First-principles data

Crystal  Space group  Case  Functional  Remark  Result
Pt7Ir  Fm-3m  -  SevenNet-l3i5 (machine-learned potential)  -  E_f 0.0 eV atom⁻¹
trigonal Mg6SeS2Te3  P31m, trigonal  +1% biaxial strain in the (0001) plane, other dimensions held  HSE  -  theoretical Eg^dir 2.447 eV; hole effective mass (harmonic mean over directions) 0.490 m₀; E_strain 1.742 meV/atom; average in-plane stress (tensile positive) 0.982 GPa
tetragonal Cu5TiAs  P4/mmm, tetragonal  -  PET-OMat-S (machine-learned potential)  -  bulk modulus B0 112 GPa
hexagonal RuZrSi  P-62m, hexagonal  +1.2% shear strain between [1-100] and [0001]  GGA-PBEsol  -  electronic DOS in a window of about ±0.2 eV centered on the Fermi energy 0.463 states/eV per atom; E_strain 0.900 meV/atom; shear component of the stress tensor 1.541 GPa
trigonal MgMoNbC  P-3m1, trigonal  -  PET-OMAD-S (machine-learned potential)  -  bulk modulus B0 124 GPa
Sc4P3Bi  Pm-3m  -  r²SCAN  -  mass density 4.760 g/cm³; nearest-neighbor distance averaged over all atoms 2.759 Å; unit cell dimension a 5.519 Å; average of the 6 shortest interatomic distances from the Sc site 2.759 Å
rhombohedral TaNa3SeTe3  R3m, rhombohedral  -  PET-OMat-S (machine-learned potential)  without LO-TO splitting  maximum zone-center phonon frequency (no LO-TO splitting) 273 1/cm
tetragonal Bi3Mg4Rb  P4/mmm, tetragonal  -  r²SCAN  -  unit cell dimension a 4.785 Å; c-axis length 11.42 Å; mass density 5.140 g/cm³; nearest-neighbor distance averaged over all atoms 3.055 Å
rhombohedral SnS2 (stannic sulfide)  R-3m, rhombohedral  +1% biaxial strain in the (10-10) plane  PET-MAD-S 1.6+D3(BJ) (machine-learned potential)  -  atomic volume 23 Å^3/atom
trigonal NiCoAl3  P3m1, trigonal  -  r²SCAN  -  electronic DOS in a window of about ±0.2 eV centered on the Fermi energy 0.553 states/eV per atom; Hill shear modulus 93.42 GPa; polycrystalline Young's modulus (Hill) 231.7 GPa; second-order elastic constant C11 264.6 GPa; second-order elastic constant C12 96.35 GPa; second-order elastic constant C13 76.02 GPa
monoclinic Ga4NP2As  Cm, monoclinic  +3% uniaxial strain along [001]  HSE  -  theoretical Eg^dir 0.228 eV
monoclinic PbCr  P2_1, monoclinic  -  TM  doubtful: it includes the strain energy of another functional's geometry  E_f 0.6 eV atom⁻¹
WMo3S7Se  P3m1  -  HSE06+D3(BJ)  -  E_f -1.0 eV atom⁻¹
TiCoGe  P63/mmc  -  HSE  -  theoretical band-gap energy 0.0 eV
tetragonal ordered Sr0.5Ca0.5S2  P4/nbm, tetragonal  -  TASK  -  theoretical Eg^dir 2.771 eV
tetragonal Ni9Co2Cr  P4/mmm, tetragonal  -  GGA-PBEsol  -  second-order elastic constant C44 152.6 GPa; Poisson's ratio (Voigt–Reuss–Hill average) 0.292; longitudinal wave velocity of the polycrystalline aggregate 6.397 km/s; isotropic aggregate VS 3.467 km/s; Debye temperature ΘD from the average sound velocity 526.2 K
TiW3Si2C6  P3m1  -  vdW-DF-cx  doubtful: the average over energy may be far from the value at the Fermi level itself, and can even change the other way  electronic DOS in a window of about ±0.4 eV centered on the Fermi energy 0.388 states/eV per atom
orthorhombic CoCu3  Immm, orthorhombic  -  GGA-PBEsol  -  magnetic moment per atom 0.3 μB/atom
Ga3B5N5As3  P3m1  on the lattice of Al3B5N5As3  r2SCAN+rVV10  -  nearest-neighbor distance averaged over all atoms 1.910 Å; mean first-shell distance at the Ga site 2.468 Å
hexagonal PdFeS2  P-6m2, hexagonal  -  HSE  -  electronic DOS in a window of about ±0.2 eV centered on the Fermi energy 0.316 states/eV per atom; spin polarization P close to the Fermi level 61.04 %; Hill shear modulus 31.47 GPa; polycrystalline Young's modulus (Hill) 82.29 GPa; second-order elastic constant C11 83.15 GPa; second-order elastic constant C12 31.19 GPa
tetragonal CaSb2O4  I4/mmm, tetragonal  -  HSE  -  theoretical Eg^dir 2.161 eV; hole effective mass (harmonic mean over directions) 0.807 m₀
tetragonal InPd6V  P4/mmm, tetragonal  at 10 GPa  r²SCAN  -  unit cell dimension a 3.864 Å; c-axis length 7.757 Å; mass density 11.53 g/cm³; nearest-neighbor distance averaged over all atoms 2.690 Å; min. In–1NN distance 2.732 Å; longest In–neighbour distance in the first coordination sphere 2.799 Å
Nb3MnFe2  P4/mmm  -  rSCAN  -  magnetic moment per atom 0.4 μB/atom
orthorhombic Al2Cu2PtRh  Fmm2, orthorhombic  -  BLYP  -  electronic DOS in a window of about ±0.2 eV centered on the Fermi energy 0.505 states/eV per atom
rhombohedral Al3CuRh4  R-3m, rhombohedral  -0.5% uniaxial strain along [1-100]  PBEsol+DMFT  -  largest local d moment surviving at long times in the paramagnet 0.053 μB; instantaneous d-shell moment (maximum over sites) 1.127 μB; quasiparticle mass renormalization 1.095
triclinic CdZnZr4N  P-1, triclinic  -  HSE  -  theoretical band-gap energy 0.0 eV
orthorhombic MnNbTa  Imma, orthorhombic  spins alternating (100) planes  GGA-PBEsol  -  atomic volume 15 Å^3/atom
cubic Pb2ZnWO6 (lead zinc tungstate)  Fm-3m, cubic  -  r2SCAN+rVV10  -  electron effective mass 1.38 m₀
Mn8P2Sb5As  Cm  -  GGA-PBEsol  -  unit cell dimension a 11.48 Å; unit-cell parameter b 6.943 Å; c-axis length 8.460 Å; mass density 7.934 g/cm³; nearest-neighbor distance averaged over all atoms 2.378 Å; angle β between the conventional lattice vectors a and c 132.6 °
TaMo2O8  P-3m1  -  r2SCAN+rVV10  -  mass density 4.965 g/cm³; nearest-neighbor distance averaged over all atoms 1.789 Å; unit cell dimension a 5.745 Å; c-axis length 5.861 Å; average of the 6 shortest interatomic distances from the Ta site 1.976 Å
tetragonal AlNaGeSe4  I-4, tetragonal  -  HSE  -  E_f -0.8 eV atom⁻¹
rhombohedral AlGa2B2N5  R3m, rhombohedral  at 6 GPa  HSE06+BSE  -  index of refraction n at a wavelength of 589 nm accounting for electron-hole attraction 2.295